Calculated properties

1. trigonal RhPCl2 (P3m1), nanosheet, layer count 2: PET-OMat-S+D3(BJ) (machine-learned potential) cleavage energy 0.2 J/m^2
2. rhombohedral HfZrSnS6 (R3), nanosheet, number of layers: 1: r²SCAN+D3(BJ) cleavage energy 0.3 J/m^2
3. monoclinic HfTiS2Se2 (C2/m), nanosheet, layer count 2: r²SCAN+D3(BJ) cleavage energy 0.4 J/m^2
4. monoclinic TiSn3S3Se5 (Pm), nanosheet, layer count 2: r²SCAN+D3(BJ) cleavage energy 0.3 J/m^2
5. trigonal SrH2S2 (P-3m1), nanosheet, layer count 2: HSE06+D3 cleavage energy 0.2 J/m^2
6. 1T-TiTe2 (P-3m1), sheet, 1 layer: LDA cleavage energy 0.3 J/m^2
7. 1T-Ta2CS2 (P-3m1), sheet, 1 layer: r²SCAN+rVV10 cleavage energy 0.4 J/m^2
8. triclinic TiS2I2 (P-1), nanosheet, number of layers: 1: r²SCAN+D3(BJ) cleavage energy 0.2 J/m^2
9. rhombohedral SrI2 (R-3m), nanosheet, number of layers: 1: r²SCAN+D4 cleavage energy 0.1 J/m^2
10. Ga2TeS (P-3m1), sheet, 1 layer: HSE06+D3 cleavage energy 0.2 J/m^2
11. monoclinic HfZr2Se2Te4 (Cm), nanosheet, number of layers: 1: r²SCAN+D3(BJ) cleavage energy 0.3 J/m^2
12. monoclinic HfSn4SSe9 (Cm), nanosheet, layer count 2: HSE06+D3 cleavage energy 0.2 J/m^2
13. monoclinic Sc2BiSbTe6 (Pm), nanosheet, layer count 2: r²SCAN+D3(BJ) cleavage energy 0.5 J/m^2
14. monoclinic InBiS (C2/m), nanosheet, number of layers: 1: rVV10 cleavage energy 0.4 J/m^2
15. triclinic CrGe2F6 (P-1), nanosheet, number of layers: 1: BEEF-vdW cleavage energy 0.1 J/m^2
16. rhombohedral Tl2O (R-3m), nanosheet, layer count 2: rev-vdW-DF2 cleavage energy 0.3 J/m^2
17. orthorhombic In2SeS (Pmn21), nanosheet, number of layers: 1: r²SCAN+D3(BJ)-ATM+SOC cleavage energy 0.2 J/m^2
18. 4H-CdBr2, nanosheet, number of layers: 1: r²SCAN+D3(BJ) cleavage energy 0.2 J/m^2
19. monoclinic PtNb2Te6 (C2/m), nanosheet, number of layers: 1: r²SCAN+rVV10 cleavage energy 0.4 J/m^2
20. monoclinic InRhBr6 (C2), nanosheet, number of layers: 1: r²SCAN+D3(BJ) cleavage energy 0.2 J/m^2
21. monoclinic TaSn4S5Se5 (Cm), nanosheet, number of layers: 1: r²SCAN+rVV10 cleavage energy 0.3 J/m^2
22. rhombohedral BaPbI (R-3m), nanosheet, number of layers: 1: SevenNet-l3i5+D3(BJ) (machine-learned potential) cleavage energy 0.2 J/m^2
23. SiS (Cmc21), sheet, 4 layers: HSE06+D3 cleavage energy 0.2 J/m^2
24. rhombohedral La2GeI2 (R-3m), nanosheet, number of layers: 1: PBEsol+D3(BJ) cleavage energy 0.5 J/m^2